[PBEsol] Ni3Co4 [I4/mmm, No. 139]: cell volume per atom = 10.4 Å3/atom